Calculated properties

## hexagonal GaN, (10-10) surface plane
r2SCAN+rVV10 results
ionization energy: 5.89 eV
experiment: GaN (P63mc): ionisation energy = 7.5 eV (p-type; sum of electron affinity and band gap)

## BiMg15Si8O32 (R-3m)
r2SCAN0 results
volume: 9.6 Å³ per atom

## MgCd3Te4 (P-4m2)
r2SCAN+rVV10 results
mean surface energy of the equilibrium shape: 0.40 J/m²
share of the equilibrium shape on its main form of face: 62 %
flatness of the equilibrium shape: 1.04
elongation of the equilibrium shape: 1
sphericity of the equilibrium shape: 0.91
formation energy of a 5 nm particle: -0.531 eV per atom

## Mg2HfIn3 (P4/mmm)
r2SCAN results
magnetic moment: 0.00 μB per atom

## rock-salt LuN
r2SCAN results
magnetic moment: 0.00 μB per atom

## Na3LiGa4Se6 (C2/m)
r2SCAN+rVV10 results
magnetic moment: 0.00 μB per atom

## ullmannite-type NiSbSe, (100) surface plane
RPBE results
remark: on (100), next to Ni and Se
barrier to splitting gaseous H2 in RPBE: 0.937 eV
transition-state energy for splitting H2 in RPBE: 0.94 eV
energy of H2's fragments side by side in RPBE: 0.88 eV

## Y15Ag16ScSe32 (P1)
HSE06 results
formation energy: -1.41 eV per atom

## Ga2TeSe4 (I4/m), (100) surface plane
r2SCAN results
ionization energy: 6.07 eV

## Ta3Nb2Re (Cmmm)
r2SCAN+rVV10 results
density: 14.76 g/cm³
energy above competing phases: 25 meV/atom
cohesive energy: 7.94 eV/atom
states at Fermi level: 0.94 per eV per atom

## tetragonal FeSe
r2SCAN+rVV10 results
density: 5.33 g/cm³
energy above competing phases: -26 meV/atom
cohesive energy: 4.20 eV/atom
experiment: density = 6.7 g/cm³ (300 K), cohesive energy = 707 kJ/mol (heats of formation)

## Gd2TiO5 (Pnma)
HSE06 results
volume: 13.9 Å³ per atom